* HInO2 (Pmn2_1), (001)-plane biaxial strain: -2.4%: r2SCAN+D4 (remark: doubtful) directionally averaged hole effective mass (harmonic mean) 1.529 mₑ
* TiWO5 (Pmn2_1), (001)-plane biaxial strain: -0.8%: DFT-PBE volume 13.4 Å³ per atom
* Cu2CdSnO4 (C2/m), -3.6% biaxial strain in the (100) plane, other dimensions held: DFT-PBEsol (remark: doubtful) strain energy Es 29.19 meV per atom
* TiMoCoAl (Pmmm), (010)-plane biaxial strain: -1.5%: EAM (force field) (remark: doubtful: it relaxed to a cell whose proportions differ from the given one's by over 8%) strain energy Es 4.843 meV per atom, ⟨σ∥⟩ (tension positive) -3.412 GPa
* TiPd2Zn (P4/mmm), (001)-plane biaxial strain: +2%: RPBE volume 16.1 Å³ per atom
* In2PAs (C2): PET-MAD-S 1.6 (machine-learned potential) shear modulus (VRH average) 26.77 GPa, VRH-averaged elastic modulus E 69.92 GPa, ν_VRH 0.306, Vickers hardness HV from an empirical formula 4.043 GPa, vL (polycrystal) 4.310 km/s, polycrystalline shear wave velocity 2.280 km/s
* AgBiCl4, free-standing 2D crystal, uniaxial strain of +1% parallel to the shortest primitive vector: DFT-PBE strain energy Es 0.436 meV per atom, σ2D (uniaxial, tensile positive) 0.249 N/m
* PbGe (F-43m): DFT-PBE N(E) within ~0.2 eV of EF 0.192 states/eV per atom, mean Fermi speed 7.831 10⁵ m/s
* TiSiO4 (R-3m), cell parameters taken from GeSiO4: DFT-PBE calculated bandgap energy 3.75 eV
* Ag2In3 (C2/m), at 0.5 GPa: DFT-r2SCAN volume 21.6 Å³ per atom
* 3R-MoSe2, (0001)-plane biaxial strain: +0.5%: DFT (LDA) volume 19.8 Å³ per atom
* BaSrZrSnO6 (F-43m): mBJ calculated minimum direct energy gap 5.416 eV
* Tb3Fe2Cd (Fd-3m): DFT-PBE unit-cell parameter a 12.93 Å
* Hg4Sn2S5Te (P3m1), at 1 GPa: DFT-PBE volume 23.3 Å³ per atom
* PbSi4Ge5 (I-4m2): DFT-PBE (remark: doubtful) N(E) within ~0.2 eV of EF 0.051 states/eV per atom
* Tl4O3, free-standing 2D crystal, isotropic in-plane strain of +2%: LAK electron affinity χ 3.34 eV
* HAlO2, sheet, +1.2% uniaxial strain in its plane, at right angles to a shortest lattice vector: r2SCAN+D4 electron affinity χ 0.97 eV
* Nb2O5 (Pmmn): SevenNet-l3i5 (machine-learned potential) E − E(I4/mmm) -106.8 meV per atom
* Hg2ClBr3, free-standing 2D crystal: PBE+D3(BJ) (remark: doubtful: it relaxed to a cell whose proportions differ from the given one's by over 8%) ionization energy 7.11 eV
* InAlPSb (R3m): DFT-r2SCAN volume 27.5 Å³ per atom
* cubic InAs (F-43m), (001)-plane biaxial strain: -0.8%: GFN1-xTB (tight binding) lowest optical phonon frequency at Γ (imaginary shown as negative) 229.5 cm-1
* Sr2HfTiO6 (Pmm2): LAK directionally averaged hole effective mass (harmonic mean) 1.309 mₑ
* Ta2WMoSe8 (Pmm2), (010)-plane biaxial strain: +3.6%: r2SCAN+rVV10 calculated bandgap energy 0.00 eV
* KLaHf2O6 (I-42m): r2SCAN+D3(BJ) volume 13.5 Å³ per atom